Calculated properties

DFT (PBEsol) run on Ta3Nb8 (C2/m), (001) surface, 18.6 Å film finished: surface energy = 2.77 J/m2